Calculated properties

compound, space group, functional, result
Na2Pb3Te4, "C2/m, no. 12", r²SCAN+rVV10, electron mass (at 16° from the normal to the bc plane) 0.21 m_e; electron mass (at 16° from c) 1.6 m_e; electron mass (along b) 4.5 m_e
Rb2NaAuF6, I4/m, r2SCAN, electron mass (in the ab plane) 6.5 m_e
Ba2FeOsO6, "R-3m, no. 166", r²SCAN+U, electron mass (in the ab plane) 2.3 m_e; electron mass (along c) 15 m_e
NaCdAsO4, "Pnma, no. 62", r2SCAN, electron mass (along a) 0.36 m_e; electron mass (along b) 0.37 m_e; electron mass (along c) 0.39 m_e
rhombohedral CsGeI3, -, r²SCAN+rVV10, electron mass (in the ab plane) 0.39 m_e; electron mass (along c) 0.15 m_e
Ba2TiO4, I4/mmm, r2SCAN, electron mass (in the ab plane) 0.49 m_e
Rb2PmTbO4, P2/m, r2SCAN, electron mass (at 3° from [10−1]) 0.52 m_e; electron mass (at 3° from [101]) 0.69 m_e; electron mass (along b) 0.70 m_e
Ba6O5Se, "C2/m, no. 12", r2SCAN, electron mass (along [101]) 0.44 m_e; electron mass (along b) 0.46 m_e; electron mass (at 2° from [10−1]) 0.91 m_e
KHgAsO4, "I-4, no. 82", r2SCAN, electron mass (in the ab plane) 0.57 m_e; electron mass (along c) 0.54 m_e
K4Ru2OBr10, "I4/mmm, no. 139", r²SCAN+rVV10, electron mass (in the ab plane) 16 m_e; electron mass (along c) 20 m_e
KAcPtO3, "C2/m, no. 12", r2SCAN, electron mass (along b) 0.14 m_e; electron mass (along a) 2.7 m_e
RbTlI2, "P4/mmm, no. 123", r²SCAN+rVV10, electron mass (in the ab plane) 0.26 m_e; electron mass (along c) 0.27 m_e
K2CeTe3O12, "R-3m, no. 166", r2SCAN, electron mass (in the ab plane) 1.7 m_e; electron mass (along c) 1.9 m_e
NaNdP2S6, "P-1, no. 2", r2SCAN, electron mass (at 13° from [01−1]) 0.97 m_e; electron mass (at 13° from the normal to the bc plane) 1.3 m_e; electron mass (at 19° from [011]) 2.0 m_e
K2YNb5O15, Cmmm, r2SCAN, electron mass (along c) 0.36 m_e; electron mass (along a) 0.55 m_e; electron mass (along b) 5.6 m_e
CsCaI2Cl, P4/mmm, r²SCAN+rVV10, electron mass (in the ab plane) 0.42 m_e; electron mass (along c) 2.3 m_e